Calculated properties

formula & symmetry & system & theory & remark & result \\
\hline
3C-carborundum & - & chlorine in an interstitial position, charge +1, no free-carrier scattering & PBEsol (partly with r2SCAN force constants) + T-matrix and Boltzmann transport & the same calculation in r2SCAN missed its lab check on dopants that give free carriers; the defect's scattering is probably a little low; may not be converged in the phonon mesh; from a small supercell, whose images affect the defect strongly & threshold defect concentration (lowering the lattice thermal conductivity at 300 K by 10%) 3.6e+18 cm⁻³; threshold defect concentration (lowering the lattice thermal conductivity at 300 K by 50%) 7.2e+19 cm⁻³ \\
carbon (C) & Fd$\bar{3}$m, #227 & substitutional nitrogen impurity, charge -1, no free-carrier scattering & HSE06 (partly with r2SCAN force constants) + T-matrix and Boltzmann transport & the same calculation in r2SCAN missed its lab check on dopants that give free carriers; from a small supercell, whose images affect the defect strongly & threshold defect concentration (lowering the lattice thermal conductivity at 300 K by 10%) 3.3e+18 cm⁻³; threshold defect concentration (lowering the lattice thermal conductivity at 300 K by 50%) 5.2e+19 cm⁻³ \\
monoclinic zirconium(IV) oxide & P2$_1$/c, #14 & nitrogen-for-oxygen substitution, threefold O site, charge -1, no free-carrier scattering, averaged over directions & PBEsol (partly with r2SCAN force constants) + T-matrix and Boltzmann transport & the same calculation in r2SCAN missed its lab check on dopants that give free carriers; the defect's scattering is probably a little low; the host's anharmonic force constants fit less well than usual & threshold defect concentration (lowering the lattice thermal conductivity at 300 K by 10%) 5.8e+20 cm⁻³ \\
zinc-blende GeSi & F-43m & Pt on Si's site, ordered model, neutral & PBEsol (partly with r2SCAN force constants) + T-matrix and Boltzmann transport & the same calculation in r2SCAN missed its lab check; may not be converged in the phonon mesh; rough, as its electronic state depends on the k-points; the real, disordered material conducts heat much less well; rough, as an atom is too loosely held to be harmonic; the force constants are rough & threshold defect concentration (lowering the lattice thermal conductivity at 300 K by 10%) 5.3e+17 cm⁻³; threshold defect concentration (lowering the lattice thermal conductivity at 300 K by 50%) 9.9e+18 cm⁻³ \\
gallium monoarsenide (GaAs) & - & cadmium-for-gallium substitution, charge -1, no free-carrier scattering & HSE06 (partly with r2SCAN force constants) + T-matrix and Boltzmann transport & the same calculation in r2SCAN missed its lab check on dopants that give free carriers; the defect's scattering is probably a little low & threshold defect concentration (lowering the lattice thermal conductivity at 300 K by 10%) 9.2e+18 cm⁻³; threshold defect concentration (lowering the lattice thermal conductivity at 300 K by 50%) 2.4e+20 cm⁻³ \\
IGZO (ZnInGaO$_4$) & R3m, #160 & beryllium-for-indium substitution, ordered model, charge -1, Be relaxed off the site, no free-carrier scattering, averaged over directions & HSE06 (partly with r2SCAN force constants) + T-matrix and Boltzmann transport & the same calculation in r2SCAN missed its lab check on dopants that give free carriers; the defect's scattering is probably a little low; the real, disordered material conducts heat much less well & threshold defect concentration (lowering the lattice thermal conductivity at 300 K by 10%) 4.6e+19 cm⁻³; threshold defect concentration (lowering the lattice thermal conductivity at 300 K by 50%) 8.3e+20 cm⁻³ \\
cubic aluminum monophosphide & - & cobalt-for-aluminum substitution, charge -1, 3 unpaired electrons, no free-carrier scattering & PBEsol (partly with r2SCAN force constants) + T-matrix and Boltzmann transport & the same calculation in r2SCAN missed its lab check on dopants that give free carriers; the defect's scattering is probably a little low; leaves out scattering by the defect's spin or reorientation & threshold defect concentration (lowering the lattice thermal conductivity at 300 K by 10%) 2.4e+19 cm⁻³; threshold defect concentration (lowering the lattice thermal conductivity at 300 K by 50%) 3.3e+20 cm⁻³ \\
β-trisilicon tetranitride & - & phosphorus-for-nitrogen substitution, 6h N site, neutral, P relaxed off the site, averaged over directions & r2SCAN + T-matrix and Boltzmann transport & this method missed its lab check; may not be converged in the phonon mesh; this method makes the pure crystal's conductivity far too high; a defect's relative effect may be much too large & threshold defect concentration (lowering the lattice thermal conductivity at 300 K by 10%) 6.9e+18 cm⁻³; threshold defect concentration (lowering the lattice thermal conductivity at 300 K by 50%) 1.1e+20 cm⁻³ \\
zinc monoxide (ZnO) & - & antimony-for-zinc substitution, charge +3, no free-carrier scattering, averaged over directions & r2SCAN + T-matrix and Boltzmann transport & this method missed its lab check on dopants that give free carriers; the defect's scattering is probably a little low; the change in the bonds probably reaches beyond the atoms calculated & threshold defect concentration (lowering the lattice thermal conductivity at 300 K by 10%) 5.7e+18 cm⁻³; threshold defect concentration (lowering the lattice thermal conductivity at 300 K by 50%) 8.8e+19 cm⁻³ \\
zinc-blende InP & F-43m & vacancy on P's site, charge +3, no free-carrier scattering & PBEsol (partly with r2SCAN force constants) + T-matrix and Boltzmann transport & the same calculation in r2SCAN missed its lab check on dopants that give free carriers; the defect's scattering is probably a little low; a lower structure may have been missed; this charge state may not be the stable one & threshold defect concentration (lowering the lattice thermal conductivity at 300 K by 10%) 5.8e+17 cm⁻³; threshold defect concentration (lowering the lattice thermal conductivity at 300 K by 50%) 1.4e+19 cm⁻³ \\
α-Ga2O3 & R-3c & In on Ga's site, neutral, averaged over directions & HSE06 (partly with r2SCAN force constants) + T-matrix and Boltzmann transport & the same calculation in r2SCAN missed its lab check & threshold defect concentration (lowering the lattice thermal conductivity at 300 K by 10%) 2.7e+20 cm⁻³ \\
corundum (aluminum(III) oxide) & - & calcium-for-aluminum substitution, charge -1, no free-carrier scattering, averaged over directions & HSE06 (partly with r2SCAN force constants) + T-matrix and Boltzmann transport & the same calculation in r2SCAN missed its lab check on dopants that give free carriers; the defect's scattering is probably a little low & threshold defect concentration (lowering the lattice thermal conductivity at 300 K by 10%) 4.1e+19 cm⁻³; threshold defect concentration (lowering the lattice thermal conductivity at 300 K by 50%) 8.1e+20 cm⁻³ \\
gallium monophosphide (GaP) & - & indium-for-gallium substitution, neutral & HSE06 (partly with r2SCAN force constants) + T-matrix and Boltzmann transport & the same calculation in r2SCAN missed its lab check & threshold defect concentration (lowering the lattice thermal conductivity at 300 K by 10%) 4e+18 cm⁻³; threshold defect concentration (lowering the lattice thermal conductivity at 300 K by 50%) 8.7e+19 cm⁻³ \\
cassiterite (tin(IV) oxide) & - & arsenic-for-tin substitution, charge +1, no free-carrier scattering, averaged over directions & r2SCAN + T-matrix and Boltzmann transport & this method missed its lab check on dopants that give free carriers; the defect's scattering is probably a little low & threshold defect concentration (lowering the lattice thermal conductivity at 300 K by 10%) 6.3e+19 cm⁻³ \\
zincblende boron monophosphide & F$\bar{4}$3m, #216 & hydrogen in an interstitial position, charge -1, no free-carrier scattering & PBEsol (partly with r2SCAN force constants) + T-matrix and Boltzmann transport & the same calculation in r2SCAN missed its lab check on dopants that give free carriers; from a small supercell, whose images affect the defect strongly & threshold defect concentration (lowering the lattice thermal conductivity at 300 K by 10%) 9.7e+18 cm⁻³; threshold defect concentration (lowering the lattice thermal conductivity at 300 K by 50%) 2.9e+20 cm⁻³ \\
wurtzite AlN & P63mc & Cl on N's site, neutral, Cl relaxed off the site, averaged over directions & HSE06 (partly with r2SCAN force constants) + T-matrix and Boltzmann transport & the same calculation in r2SCAN missed its lab check; the change in the bonds probably reaches beyond the atoms calculated & threshold defect concentration (lowering the lattice thermal conductivity at 300 K by 10%) 1.5e+18 cm⁻³; threshold defect concentration (lowering the lattice thermal conductivity at 300 K by 50%) 2.6e+19 cm⁻³ \\